Calculated properties

HISS + transition-state theory with a kT/h prefactor run on a C dangling bond (backed by three Si) near the interface of SiO2 on the polar faces of 4H-SiC, 0.8 Å into the 4H-SiC from interface 2, the C face, (000-1), of 4H-SiC against SiO2, total charge +1, reaction: C-H → bare C + H in a nearby bond (remark: one path at one site in one model; the bonds that change differ from those named; the same calculation in HSE06 missed its lab check) finished: log10(k_rev/s⁻¹) with zero-point energy correction at 125 °C = -0.8, log10(k_rev/s⁻¹) with zero-point energy correction at 400 °C = 5.0